Computed values

MnScAlSe4 [P3m1] was studied in r2SCAN+rVV10, where its formation energy per atom equals -1.26 eV atom⁻¹.
Ho2CuO4 [Cmce] was studied in r²SCAN, where its formation energy per atom equals -3.03 eV atom⁻¹.